Calculated properties

formula, symmetry, case, method, result, expt.
TaTiRu2, No. 123, -, r2SCAN, calculated density 11.91 g/cm3; average distance from each atom to its closest neighbor 2.678 Å; a-axis length 3.089 Å; c-axis length 6.298 Å; average Ti-site bond length (12 nearest neighbors) 2.804 Å, -
rock salt MgSe, -, -, PBEsol, calculated density 4.242 g/cm3; average distance from each atom to its closest neighbor 2.724 Å; a-axis length 5.448 Å; average Se-site bond length (6 nearest neighbors) 2.724 Å, "density = 4.21 g/cm³ (rock salt), a = 5.451 Å (NaCl type)"
zinc-blende AlAs, F-43m, -1.2% uniaxial strain along [110], PBEsol, calculated density 3.706 g/cm3; average distance from each atom to its closest neighbor 2.453 Å; distance from arsenic to the closest atom in its first coordination shell 2.453 Å; maximum first-shell As–neighbour separation r_max 2.461 Å; average strain perpendicular to the loading direction 0.308 %, "unstrained AlAs (zincblende, F-43m): density = 3.76 g/cm³ (calculated from lattice parameter)"
Ca3SiN, Pm-3m, -, PBEsol, calculated density 2.526 g/cm3; average distance from each atom to its closest neighbor 2.568 Å; a-axis length 4.743 Å; average Si-site bond length (12 nearest neighbors) 3.354 Å, -
Na2F, P-3m1, -, PBEsol, calculated density 1.843 g/cm3; average distance from each atom to its closest neighbor 2.371 Å; a-axis length 3.385 Å; c-axis length 5.898 Å; average Na-site bond length (3 nearest neighbors) 2.371 Å, -
WTiC2, No. 187, -, PBEsol, calculated density 10.26 g/cm3; average distance from each atom to its closest neighbor 2.181 Å; a-axis length 2.937 Å; c-axis length 5.544 Å; average Ti-site bond length (6 nearest neighbors) 2.208 Å, -
K2SnF6, Fm-3m, -, r2SCAN, calculated density 3.484 g/cm3; average distance from each atom to its closest neighbor 2.197 Å; a-axis length 8.400 Å; average Sn-site bond length (6 nearest neighbors) 1.975 Å, -
CdMgSSe, No. 156, -, PBEsol, calculated density 4.049 g/cm3; average distance from each atom to its closest neighbor 2.497 Å; a-axis length 4.173 Å; c-axis length 6.737 Å; average Mg-site bond length (4 nearest neighbors) 2.527 Å, -
SbAlP2, No. 156, -, PBEsol, calculated density 3.461 g/cm3; average distance from each atom to its closest neighbor 2.431 Å; a-axis length 3.833 Å; c-axis length 7.943 Å; average Sb-site bond length (4 nearest neighbors) 2.811 Å, -
HfTi3H8, I4/mmm, -, PBEsol, calculated density 6.205 g/cm3; average distance from each atom to its closest neighbor 1.916 Å; a-axis length 4.587 Å; c-axis length 8.398 Å; mean Ti–neighbor distance (8 nearest neighbors) 1.911 Å; mean Hf–neighbor distance (8 nearest neighbors) 1.997 Å, -
PdS, No. 194, -, PBEsol, calculated density 7.316 g/cm3; average distance from each atom to its closest neighbor 2.506 Å; a-axis length 3.583 Å; c-axis length 5.655 Å; average Pd-site bond length (8 nearest neighbors) 2.586 Å, "PdS (tetragonal, P42/m): density = 6.6 g/cm³ (298.15 K)"
LiAgSb2, No. 129, -, PBEsol, calculated density 6.951 g/cm3; average distance from each atom to its closest neighbor 2.935 Å; a-axis length 4.348 Å; c-axis length 9.058 Å; average Li-site bond length (12 nearest neighbors) 3.122 Å, -